DFT results

crystal, case, method, remark, intrinsic coercive field from the path's steepest slope (forward) [MV/cm], intrinsic coercive field from the path's steepest slope (backward) [MV/cm]
polar orthorhombic (Pca21) ZrO2 with Ti on 3.12% of the cation sites, "stress-free, one quasi-random Zr31TiO64 cell, uniform polarization reversal through the tetragonal structure", r2SCAN+rVV10, this method missed its lab check; real films switch at far lower fields, 10.0, 10.0